Simulation summary

- zinc blende AlN co-doped with 25% Zn and 25% Zr on the cation sites, stress-free, one quasi-random Al24Zn12Zr12N48 cell: r²SCAN+rVV10 cell volume normalised by the number of cation sites 23.86 Å^3
- SrAuIn (Pnma), r2SCAN structure, axes b < a < c: r²SCAN + Boltzmann transport with a constant relaxation time (remark: this method missed its lab check on Hall coefficients for a constant mean free path; the mean Hall coefficient's sign depends on the scattering that is assumed) ordinary Hall effect (OHE) coefficient in a weak a-axis magnetic field at 295 K (negative for electrons) 8.08 ×10⁻¹⁰ m³/C, ordinary low-field Hall coefficient RH for B ∥ b at 295 K (negative for electrons) -2.64 ×10⁻¹⁰ m³/C, low-field ordinary Hall coeff. (295 K, B ∥ c, n-type negative) 4.08 ×10⁻¹⁰ m³/C, ordinary Hall coefficient R0 in the weak-field limit at 295 K, averaged over directions (negative for electron-like carriers) 3.17 ×10⁻¹⁰ m³/C
- Cu (Fm-3m), Cd substituting for Cu at the unstable stacking fault for 1/2[1-10] slip on (110): PBEsol on r²SCAN geometries (remark: not checked against measurements) ΔE_seg (site adjacent to the fault plane, nearest position, negative = segregation favored) -0.122 eV
- Zr in place of Ti at the 180° domain wall on (100) in tetragonal PbTiO3, with a and b clamped to SrTiO3, charge 0, defect at (0.5, 0.5, 0.5) of the non-polar parent's cell, one defect per 145 Å² of wall, wall moving held flat: r²SCAN on r²SCAN+rVV10 geometries (remark: not checked against measurements) activation energy of the single wall step that crosses the defect, taken in the easier direction 0.638 eV, harder-direction activation barrier for a domain-wall step across the defect 0.638 eV, overall activation energy for the domain wall to cross the defect, easier direction 0.868 eV, overall migration barrier of the domain wall past the defect in the harder direction 0.868 eV, intrinsic domain-wall motion barrier (no defect) for the same wall area 0.783 eV
- short-circuited TaC(111)/wz-GaN(0001)/TaC(111) heterostructure with each electrode terminated by its Ta plane, 8 cation planes thick, rock-salt TaC strained to fit the film, single domain: LDA on r²SCAN+rVV10 geometries (remark: the same calculation in r2SCAN+rVV10 missed its lab check; an interface reacted; a band edge is near the Fermi level in r2SCAN+rVV10, so carriers may spill into the film; includes any change in the interface's bonding) change in electron Schottky barrier height on polarization reversal (P away from minus toward the electrode) 0.40 eV
- P in place of one Si atom in the top plane of the Si-terminated CoSi2(111) surface: BEEF-vdW on rescaled rev-vdW-DF2 geometries (remark: the same calculation in rev-vdW-DF2 missed its lab check on pure metals; the thin clean slab is slightly more stable with its upper planes slid) substitution energy of P for Si (P referenced to gas-phase PH3 minus 3/2 H2, Si to solid Si) -0.85 eV, energy change on moving the impurity to this site from an equivalent site 6.1 Å below the surface -0.79 eV
- two-atom system of uncharged Cd and Xe in free space, lowest electronic state found, relative to the separate atoms: scalar-relativistic ωB97M-V (remark: not checked against measurements) interatomic potential energy U(r) at r = 2.4 Å 2.365 eV, interatomic potential energy U(r) at r = 2.6 Å 1.354 eV, interatomic potential energy U(r) at r = 2.8 Å 0.773 eV, interatomic potential energy U(r) at r = 3 Å 0.430 eV, interatomic potential energy U(r) at r = 3.25 Å 0.192 eV, interatomic potential energy U(r) at r = 3.5 Å 0.071 eV
- molybdenum interstitial in amorphous GeSe2, mean over cells' lowest sites: r²SCAN+rVV10 on r²SCAN geometries (remark: not checked against measurements; a learned potential made the glass; the guest binds to a flaw of the glass in some cells) (+1/0) donor level above the valence band 0.36 eV
- the reaction Ir(EtCp)(CO)* → Ir(EtCp)* + CO* on Ir(111): r²SCAN+rVV10//rev-vdW-DF2 (remark: this method puts whole depositions too far uphill) reaction energy E_rxn, non-interacting separate adsorbates -0.31 eV
- α-cristobalite SiO2(101) with 4.9 Q³ silanols/nm², C atom (in C10H25HfN2O; bonded to 3 H and C; one of 5 alike) of the adsorbed product of the step O-Hf(NEtMe)3* + tBuOH → O-Hf(NEtMe)2(OtBu)* + HNEtMe (earlier: Hf(NEtMe)4 binds at O-H and loses NEtMe as HNEtMe), coverage 0.61 per nm²: PBEsol ΔSCF on r²SCAN+rVV10 geometries (remark: not checked against measurements; the product may have lower forms) core-level C 1s binding-energy shift (relative to C bonded to 3 H and C in gaseous tBuOH) -0.49 eV
- amorphous In2O3, O atom (bonded to 3 In; 2.55 Å from the defect) at an O vacancy holding two H (charge +2; as one H on metal and a hydroxyl; the missing O was bonded to 4 In; nearest metals In at 1.9 Å, In at 2.2 Å, In at 2.3 Å, In at 2.5 Å and In at 3.7 Å): r²SCAN (remark: such values missed their lab check; a learned potential made the glass) ¹⁷O quadrupolar coupling constant C_Q 4.66 MHz, electric field gradient asymmetry parameter 0.75
- amorphous HfO2 surface with OH at an areal density of 6.7 nm⁻², surface Hf atom (bonded to 6 O, and to F of the adsorbate; 3.8 Å below the adsorbate-free surface's top heavy atom) beside intact adsorbed HfF4, coverage 0.84 per nm²: PBEsol ΔSCF on r²SCAN+rVV10 geometries (remark: its lab check passed, but had no case like this; one small patch, and a learned potential made the glass; less sure for a transition metal in a compound) EB(Hf 4f7/2) − EB(substrate Hf 4f7/2) -0.05 eV
- gaseous GaMe2(OSiH3), name: dimethyl(siloxo)gallium: ωB97X-D3(BJ) Ga partial atomic charge (Hirshfeld) 0.60 e, stockholder (Hirshfeld) charge on each methyl ligand -0.13 e, Hirshfeld charge on the siloxo ligand -0.34 e
- MgO, H_i–F_O complex, charge 0: r²SCAN (remark: such values missed their lab check, which had only other elements; the frozen core may make Mg's shifts 10 to 20% too large) initial-state Mg 2p core-level shift (CLS) in binding energy vs. pristine bulk, mean over 3 atoms 2.1 Å from the defect centre 0.01 eV, initial-state Mg 2p core-level shift (CLS) in binding energy vs. pristine bulk, mean over 3 atoms 2.4 Å from the defect centre 0.10 eV, initial-state Mg 2p core-level binding energy shift relative to the pristine crystal for an atom 3.5 Å from the defect center 0.07 eV, initial-state Mg 2p core-level binding energy shift relative to the pristine crystal for an atom 3.8 Å from the defect center 0.02 eV, initial-state Mg 2p core-level shift (CLS) in binding energy vs. pristine bulk, mean over 2 atoms 4.6 Å from the defect centre -0.13 eV
- amorphous phase of In-Ga-Zn-O with 3:1:2 cation stoichiometry, In atom (bonded to 5 O; to 6 O without the defect; 2.19 Å from the defect) at an O vacancy (charge +2; the missing O was bonded to 2 In and 2 Zn; nearest metals Zn at 1.9 Å, In at 2.2 Å, In at 2.3 Å, Zn at 2.5 Å and In at 3.6 Å): r²SCAN (remark: such values missed their lab check, which had only other elements; a learned potential made the glass; the sign means little, as η is near 1) ¹¹⁵In quadrupolar coupling constant C_Q -315 MHz, electric field gradient asymmetry parameter 0.90
- unsupported ultrathin film of alpha-phase Al2O3 (corundum, R-3c) consisting of 6 cation layers parallel to (0001), indexed on a 4.8 × 4.8 × 13.0 Å cell, bare: r²SCAN+rVV10 (remark: not checked against measurements) mean interplanar spacing of cation planes 1 and 2 over both film surfaces, indexed from each surface inwards 1.718 Å, mean interplanar spacing of cation planes 2 and 3 over both film surfaces, indexed from each surface inwards 2.225 Å, mean interplanar spacing of cation planes 3 and 4 over both film surfaces, indexed from each surface inwards 2.188 Å
- surface-bound PtF2 on PtSi (011) in the b < a < c axis setting, Si-terminated: optB88-vdW//rev-vdW-DF2 (remark: the same calculation in rev-vdW-DF2 missed its lab check; some starts fell apart, so it may be short-lived) chemisorption or physisorption energy (negative if bound) -3.48 eV, reaction energy of formation from solid platinum, gaseous HF and gaseous H2 0.90 eV
- Si, Vac_Si–S_Si complex, charge +1, spin 1/2, about Cs symmetry, nucleus: Si with 4 Si at 2.35 to 2.36 Å, 5.92 Å from the atom with the most spin, mean of 2 alike: r²SCAN on HSE06 geometries net spin within the atom's Voronoi cell 0.016 electrons
- gaseous ZnEt(OtBu), name: (tert-butoxo)(ethyl)zinc: ωB97M-V//ωB97X-D3(BJ) energy change of the cation on relaxation from the neutral geometry -0.38 eV
- bare Mo(110), surface Mo atom (bonded to 10 Mo, and to Al of the adsorbate; 0.1 Å below the adsorbate-free surface's top heavy atom) beside intact adsorbed AlCl3, coverage 0.89 per nm²: PBEsol ΔSCF on r²SCAN+rVV10 geometries (remark: its lab check passed, but had no case like this; at best metastable, as a reacted form is lower) Mo 3d5/2 XPS peak position on a Fermi-referenced binding-energy scale calibrated with one measured line 227.41 eV, EB(Mo 3d5/2) − EB(substrate Mo 3d5/2) -0.48 eV
- Pd3As (I-4), r2SCAN structure: LAK + Boltzmann transport with a constant mean free path (remark: the same calculation in r2SCAN missed its lab check; the mean Hall coefficient's sign depends on the scattering that is assumed; so anisotropic that a polycrystal's value can lie far from the mean) ordinary Hall effect (OHE) coefficient in a weak a-axis magnetic field at 295 K (negative for electrons) 0.599 ×10⁻¹⁰ m³/C, low-field ordinary Hall coeff. (295 K, B ∥ c, n-type negative) -6.13 ×10⁻¹⁰ m³/C, ordinary Hall coefficient R0 in the weak-field limit at 295 K, averaged over directions (negative for electron-like carriers) -1.64 ×10⁻¹⁰ m³/C
- CH2CHCCH on Al/Ir-terminated IrAl(110): optB88-vdW//rev-vdW-DF2 (remark: the same calculation in rev-vdW-DF2 missed its lab check) chemisorption or physisorption energy (negative if bound) -2.68 eV, formation energy referenced to gas-phase CH4 and H2 4.12 eV
- amorphous phase of In-Ga-Zn-O with 1:3:2 cation stoichiometry, Zn atom (bonded to 4 O; 2.68 Å from the defect) at interstitial H (charge +1; as a hydroxyl; nearest metals Ga at 2.5 Å, In at 2.6 Å, Zn at 2.7 Å, Ga at 2.9 Å and Ga at 3.3 Å): HSE06 on r²SCAN geometries (remark: such values missed their lab check; a learned potential made the glass; the sign means little, as η is near 1) ⁶⁷Zn C_Q -25.5 MHz
- one Ru atom on free-standing monolayer h-BN with a single B vacancy whose 3 rim atoms are replaced by O: rev-vdW-DF2 on r²SCAN+rVV10 geometries (remark: the same calculation in r2SCAN+rVV10 missed its lab check) E_bind at the most favourable binding site, free-atom reference, positive when bound 0.92 eV, relative energy of the permeation transition state (reference: isolated atom) 0.96 eV, energy of the most strongly bound site measured from the adatom state on the pristine sheet 0.23 eV, relative energy of the pass-through transition state (zero: adatom on pristine sheet) 2.11 eV